First-principles data

- K₃EuGe₂O₇ (#194): DFT (r2SCAN) net moment 0.46 μB per atom
- LaPdAl (#189): DFT (r2SCAN) states at the Fermi level per eV per atom of its element (La 5d) 0.78, states at the Fermi level per eV per atom of its element (La 4f) 0.13, states at the Fermi level per eV per atom of its element (Pd 4d) 0.21, states at the Fermi level per eV per atom of its element (Al 3p) 0.74
- Ca₅Au₂ (#15): DFT (r2SCAN) electrons per atom (filled shells, Au 5d) 9.9, band centre from the Fermi level (filled shells, Au 5d) -4.90 eV
- Mo8Cr (I4/mmm): DFT (r2SCAN) plasma frequency 5.10 eV, rms Fermi velocity 5.69 ×10⁵ m/s, resistivity times mean free path 12.0 ×10⁻¹⁶ Ω m², lowest plasma frequency 4.86 eV, highest plasma frequency 5.55 eV, resistivity times mean free path along best axis 10.5 ×10⁻¹⁶ Ω m²
- Ca₂PdPtSn₄ (#38): DFT (r2SCAN) interband ε2 (0.5 eV) 37, interband ε2 (0.75 eV) 32, interband ε2 (1 eV) 17, interband ε2 (1.25 eV) 16, interband ε2 (1.5 eV) 16, interband ε2 (2 eV) 18
- Nb2O5 (C2): DFT (r2SCAN) mean electron mass 1.20 electron masses [experiment: Nb2O5 (phase not stated): electron mass 3 m_e (density-of-states)]
- MoZn₁₃ (#12): DFT (r2SCAN) states at the Fermi level per eV per atom of its element (Mo 4d) 0.81, states at the Fermi level per eV per atom of its element (Zn 3d) 0.006
- C18H16N2S2 (P21/c): r2SCAN+rVV10 energy of formation 0.01 eV per atom